First-principles data

With vdW-DF2, we obtain for Sr2SeI2 (P-3m1) a mh* (harmonic average over directions) of 0.734 m_0, a Hill shear modulus of 8.65 GPa, a VRH Young's modulus of 22.18 GPa, a C11 of 37.55 GPa and a C12 of 11.36 GPa. Calculations on Al2AuAgSe4 (I-4) with r2SCAN yield a mh* (harmonic average over directions) of 0.422 m_0.